Task: estimate the HSE06 ΔSCF on r2SCAN+rVV10 geometries result for a C atom (bonded to H and 3 C; one of 3 alike) of intact adsorbed Al(iBu)3 on α-cristobalite SiO2(101) with 4.9 single silanols per nm² (coverage 0.61 per nm²) (remark: not checked against measurements).
Answer: core-level C 1s binding-energy shift (relative to C bonded to H and 3 C in gaseous Al(iBu)3) -0.64 eV

Q: What does rev-vdW-DF2 give for Mo(N(CH3)2)4 adsorbed on Si-terminated tetragonal MoSi2(112) precovered with 19.4 Mo per nm² (1.65 nm² cell) (remark: this method missed its lab check on clean surfaces)?
A: The binding energy to the surface (negative if bound) is -5.13 eV.